Simulation summary

[r2SCAN] Cu4Zn2Sn2TeS5Se2 [P1], middle pair: pair association energy (negative favors association) = 0.017 eV